* monoclinic Cu2SiS3, substitutional P impurity at the S site (P_S): the study of a defect (r2SCAN, along one configuration coordinate) room-temperature width of the acceptor's emission band 0.19 eV
* TiVN2 in P4/mmm, No. 123, neutral N-site vacancy (v_N): DFT (r2SCAN) change of the net moment by a vacancy 0.00 μB
* zircon ScVO4: DFT (r2SCAN) depth of the self-trapped hole's level 0.72 eV, hole self-trapping energy 0.23 eV
* Mg3TeO6 in R-3, gap: HSE06, wavelength: 589, thickness: 500: r2SCAN with independent particles and HSE06's gap, where absorption reaches 1 per μm (remark: by direct transitions alone, 0.45 eV above the indirect gap) photon energy at which absorption reaches 1 per μm 5.63 eV